Calculated properties

Task: estimate the r2SCAN meta-GGA result for one impact of a neutral 35 eV Ar atom on bare Mo(110) (incident along the normal, aimed at a point 0.1 Å from the highest Mo atom, on a line that passes 0.10 Å from Mo at the top and 1.47 Å from Mo 2.1 Å below the top, slab at 0 K, at the moment of the greatest force on the projectile) (remark: not checked against measurements; one trajectory, not a mean).
Answer: PE vs. resting slab + distant projectile 25.92 eV